Simulation summary

Compound & Space group & Method & Remark & Polycrystalline transverse sound velocity [km s⁻¹] & Elastic-constant Debye temperature TD [K] \\
\hline
La₃Tl₃Se₂STe₃ & Cm & MACE-MPA-0 (machine-learned potential) & - & 1.556 & 156.9 \\
intermetallic WRuNi₂ & I4/mmm & GGA-PBEsol & - & 3.038 & 437.7 \\
GaAl₃PN₃ & Pm & r²SCAN & - & 5.125 & 728.1 \\
La₃Au₃SbAs₂H₃ & R3 & GGA-PBEsol & - & 2.218 & 276.5 \\
Cu₂CdSiSTe₂Se & Cm & GGA-PBEsol & - & 2.077 & 241.9 \\
RbVOBr₂Cl₂ & C2 & r²SCAN & - & 1.194 & 129.5 \\
intermetallic Nb₅Cr & Cmmm & GGA-PBEsol & - & 1.953 & 259.2 \\
rubidium actinium yttrium sulfide (Rb₂AcYS₄) & P2/m & GGA-PBEsol & - & 2.346 & 252.1 \\
K3Sc3Se2STe3 & Cm & PET-MAD-S 1.6 (machine-learned potential) & - & 2.615 & 281.6 \\
intermetallic CuAl₅ & C2/m & GGA-PBEsol & - & 3.126 & 421.4 \\
yttrium scandium gallium nitride (Y₃Sc₂GaN₆) & C2/m & GGA-PBEsol & - & 4.381 & 622.9 \\
intermetallic V₄Fe₃W & Im-3m & PET-OMat-S (machine-learned potential) & - & 3.182 & 453.8 \\
beryllium zinc sulfide (BeZnS₂) & Pmn2₁ & GGA-PBEsol & - & 3.677 & 478.4 \\
TeSe₅ & C2 & GGA-PBEsol & - & 1.835 & 206.1 \\
Nb6Cd3Ag & Amm2 & GGA-PBEsol & - & 2.349 & 297.9 \\
Ba2PbF6 & Immm & optB88-vdW & - & 2.047 & 257.8 \\
Be₂Cd₂SeTe₃ & Fmm2 & optPBE-vdW & - & 2.008 & 220.7 \\
Fr6O2IBr & P-6m2 & PET-MAD-S 1.6+D3(BJ) (machine-learned potential) & - & 0.751 & 72.49 \\
MoCo2Au2 & P-3m1 & GGA-PBEsol & - & 1.647 & 229.0 \\
calcium nickel tin oxide (CaNi₂Sn₂O₇) & I4/mmm & GGA-PBEsol & not the ground state & 3.116 & 459.0 \\
intermetallic Cr₃Co₄Zn & R-3m & GGA-PBEsol & - & 3.276 & 490.7 \\
intermetallic Ti₃NbW₂Al₂ & I4mm & PET-OMAD-S (machine-learned potential) & - & 2.757 & 364.5 \\
PZT 50/50 (Pb₂ZrTiO₆) & Pm & MACE-MPA-0 (machine-learned potential) & doubtful: it relaxed to a cell whose proportions differ from the given one's by over 8% & 2.090 & 264.0 \\
intermetallic Fe₃Pt₆MnNi₂ & C2/m & MACE-MPA-0 (machine-learned potential) & not the ground state & 2.300 & 318.4 \\